PBEsol run on HfNb2TaC4 [P2/m] finished: electron-phonon resistivity at 300 K = 20.6 μΩ·cm